Calculated properties

## MgAgSb in I-4c2, C on Sb's site, in the growth that favours it most
r²SCAN with HSE06 band edges results
formation energy (EF = Eg/2): 3.94 eV

## orthorhombic Ga2Ca5Sb6 in #55, (010) face, top layer half a plane of Ca, then Ca and Sb, from the bulk band edges
r²SCAN+rVV10 results
VBM depth below vacuum: 3.06 eV

## rhombohedral Ba3P2O8 in #166, La_{Ba} defect, Wyckoff position 3a (0, 0, 0)
r²SCAN with HSE06 band edges results
300 K emission peak width (FWHM) for capture of a VBM hole by the -3 charge state: 0.69 eV

## hexagonal ZnBaSiO4 in #173, (11-20) face, top layer half a plane of Ba, then O
DFT-r2SCAN results
calculated surface gap: 3.61 eV

## BaZnO2 in P3121, interstitial O
DFT-HSE06 results
transition level ε(0/2-) measured from the VBM: 1.77 eV
transition level ε(0/2-) measured down from the CBM: 2.17 eV

## MgCd7Te8 in F-43m, In on Cd's site, site 4b at 0.5 0.5 0.5
r²SCAN+rVV10 with HSE06 band edges results
transition level ε(+/0) measured from the VBM: 1.74 eV
donor ionization energy (+/0): 0.02 eV

## orthorhombic Hf3P2 in #62
DFT-r2SCAN results
formation energy from the elements: -1.26 eV per atom

## hexagonal CoLa2Si3 in #191, (20-21) face, top layer CoSi3, then 4 La
DFT-r2SCAN results
Si surface-atom displacement along the outward normal, referenced to the slab center: -0.14 angstrom
Co surface-atom displacement along the outward normal, referenced to the slab center: -0.87 angstrom

## Nb3Ir in Pm-3n, (110) surface, ending in Nb over Ir
DFT-r2SCAN results
work function Φ: 3.70 eV

## monoclinic ZnCu2SiTe2Se2 in #5, (110) face, top layer half a plane of Zn, then Se, from the bulk band edges
DFT-HSE06 results
VBM depth below vacuum: 5.66 eV

## tetragonal In3MgSr in #119, (101) face, top layer Mg, then In and, on the other side, top layer Sr, then In
DFT-r2SCAN results
γ_avg: 0.75 J/m^2
mean surface stress (fxx + fyy)/2 (tension positive): 0.8 N/m

## pyrite-type MgSe2, small electron polaron
DFT-r2SCAN results
trapping energy: 0.68 eV
level depth from the CBM (E_CBM − E): 1.53 eV
lattice distortion energy: 0.85 eV
hopping activation energy Ea: 0.41 eV